Calculated properties

silanol-terminated SiO₂ (α-cristobalite, (101) face) with 4.9 single ≡Si–OH sites per nm², C atom (in C4H12N2Si; bonded to 3 H and N; one of 4 alike) of the adsorbed product of the step O-SiH(NMe2)2* + H → O-Si(NMe2)2* + H2 (earlier: SiH(NMe2)3 binds at O-H and loses NMe2 as HNMe2), at a coverage of 0.61/nm² by r²SCAN ΔSCF on r²SCAN+rVV10 geometries (remark: not checked against measurements; the product may have lower forms) → core-level C 1s binding-energy shift (relative to C bonded to 3 H and N in gaseous SiH(NMe2)3) -0.03 eV